Calculated properties

Crystal & Symmetry & System & Theory & Remark & Result \\
\hline
KNaAl2Si2 & P4mm & V_Na^×, simulation box of 48 atoms & r2SCAN+D4 & doubtful & cell spin magnetic moment 0.498 μ_B; maximum site-projected spin moment 0.041 μ_B \\
V3Co7 & C2/m & (100) surface, 12.4 Å film & r2SCAN+rVV10 & doubtful & γ_surf 2.58 J m⁻² \\
CdBe2HgTe4 & I-4 & - & SevenNet-l3i5 (machine-learned potential) & - & compression modulus 43 GPa \\
Y2HfPt3Si4 & P-4m2 & neutral Hf interstitial, 30-atom cell, from the pure elements & LDA & doubtful: it includes the strain energy of another functional's geometry & defect formation enthalpy ΔHf 2.03 eV \\
Cu2MoTe4 & I-4 & Mo_Cu^×, pure-element reservoirs, 35-atom supercell & rVV10 & - & defect formation enthalpy ΔHf 1.22 eV \\
Hf6GaSb2 & P-62m & (10-10) surface, 13.0 Å film & r2SCAN+D3(BJ)-ATM & - & electronic DOS in a window of about ±0.2 eV centered on the Fermi energy 0.822 states/eV per atom \\
BaNiO2 & Cmcm & Au_Ni, 1 out of 8 & SOGGA & - & calculated width of the largest electronic gap close to EF 0.331 eV; calculated occupied-unoccupied gap 0.000 eV \\
Ti2Ni3Si4 & P-3m1 & (11-20) slab, 7.6 Å thick & HSE06 & - & workfunction 4.45 eV \\
CaPtPdGa2 & P4/nmm & (100) slab, 4.1 Å thick & r2SCAN & - & workfunction 3.78 eV \\
Sc4Co3Zn & P4/mmm & Ag substituting for Zn, 1 in 4 & r2SCAN & doubtful & substitutional energy 0.18 eV \\
CoNi2 & P-3m1 & - & EAM (force field) & - & G_VRH 77.54 GPa; Hill Young's modulus EH 203.3 GPa; elastic constant C11 310.6 GPa; elastic constant C12 126.6 GPa; elastic constant C13 101.7 GPa; elastic constant C33 332.2 GPa \\
Ba3Ga2Ge2 & Immm & Sn_Ga, 1 out of 10 & r2SCAN & - & substitutional energy -0.04 eV \\
SrCaGaSi & Amm2 & W_Ca, 1 out of 7 & PBEsol & doubtful: it relaxed to a cell whose proportions differ from the given one's by over 8% & substitutional energy 3.89 eV \\
Nb2VS6 & Cm & - & HSE06+D3(BJ) & - & net magnetization 0.33 μB/atom \\
LuFe2 & P63/mmc & V_Fe^× (site 1 of 2), 36-atom supercell, Fe-rich conditions & PET-OMat-S (machine-learned potential) & - & defect formation enthalpy ΔHf 1.91 eV \\
Hf2PtS2Te3Se & Cm & - & rev-vdW-DF2 & - & ΔEf -0.84 eV atom⁻¹ \\